Simulation summary

With hybrid DFT (HSE06), we obtain for a substitutional Zr impurity at the Ca site in Ca-Mg-Y-Au compound CaMgY2Au4 (R-3m, rhombohedral) (1/4 substitution) (remark: doubtful: it includes the strain energy of another functional's geometry) an energy of substitution of 0.35 eV. Calculations on a substitutional W impurity at the Ta site in TaIrSi (tantalum iridium silicide) (Pnma, orthorhombic) (1/8 substitution) with DFT-LDA (remark: doubtful: it includes the strain energy of another functional's geometry) yield an energy of substitution of 1.35 eV. With MACE-MPA-0+D3(BJ) (machine-learned potential), we obtain for ScCuOS (R-3m, rhombohedral) (remark: without LO-TO splitting) a highest Γ-point phonon frequency of 444 1/cm. Calculations on the (100) surface of SnSeTe (C2/m) (17.5 Å film) with optB86b-vdW (remark: doubtful: it includes the strain energy of another functional's geometry) yield a γ_surf of 0.23 J/m². With r2SCAN+rVV10, we obtain for a (0 1 0) slab of CsPbAs (cesium lead arsenide) (R3m, rhombohedral) (thickness t = 10.9 Å) an ionization potential (IP) of 3.22 eV. With DFT (PBEsol), we obtain for a neutral H vacancy in KCuH2 (potassium copper hydride) (I-42d, tetragonal) (32-site supercell, all Δμ = 0 relative to the elemental phases) an E_f of 1.47 eV. Calculations on a substitutional Al impurity at the Ge site (next to 4 Ge and 4 Hf) in HfAgGe2 (hafnium silver germanide) (P4/nmm, tetragonal) (1/16 substitution) with MACE-MPA-0 (machine-learned potential) yield an energy of substitution of 0.07 eV. With TM, we obtain for a two-dimensional (2D) nanosheet of TiSn2Pt2Se10 (titanium tin platinum selenide) a theoretical widest gap in the density of states around EF of 0.367 eV and a theoretical electronic gap between occupied and empty levels of 0.367 eV. Calculations on a substitutional Mg impurity at the Ni site in trirutile NiTa2O6 (1/4 substitution) with DFT (r2SCAN) yield an energy of substitution of -3.96 eV. Calculations on a (1 0 0) slab of Sr-Rh-Zn compound SrRhZn (P4/nmm, tetragonal) (thickness t = 6.7 Å) with hybrid DFT (HSE06) (remark: doubtful: it includes the strain energy of another functional's geometry) yield a γ_surf of 0.85 J/m². Calculations on CoB (cobalt boride) (Pnma, orthorhombic) with MVS yield a near-Fermi-level density of states (DOS, window half-width ≈ 0.2 eV) of 0.196 states/eV per atom. With hybrid DFT (HSE06), we obtain for a substitutional Hf impurity at the Pt site in L12 TiPt3 (1/24 substitution) (remark: doubtful) a near-Fermi-level density of states (DOS, window half-width ≈ 0.4 eV) of 0.404 states/eV per atom.